With HSE06 on r²SCAN+rVV10 geometries, we obtain for a polar o-phase (Pca21) HfO$_2$ (010) film with 5 layers of metal ions and vacuum on both sides (polar axis ∥ c, adsorbate-free) (remark: not checked against measurements; it may have no barrier to the lower form; only metastable; the k-mesh can miss a band edge) an ionisation energy (face with the higher vacuum level) of 8.15 eV, an ionisation energy (face with the lower vacuum level) of 8.08 eV, an electron affinity (face with the higher vacuum level) of 3.00 eV, an electron affinity (face with the lower vacuum level) of 2.93 eV and a calculated band gap (counting any surface states) of 5.15 eV.
Calculations on a free-standing (101) film of 7 cation layers cut from polar orthorhombic (Pca21) Hf0.5Zr0.5O2 (polar axis c, Hf and Zr in alternate planes, bare) with r²SCAN+rVV10 (remark: the same calculation in HSE06 missed its lab check; the k-mesh can miss a band edge) yield an ionisation energy (from the bulk band edge, polarization's positive face) of 5.67 eV and an ionisation energy (from the bulk band edge, polarization's negative face) of 7.58 eV.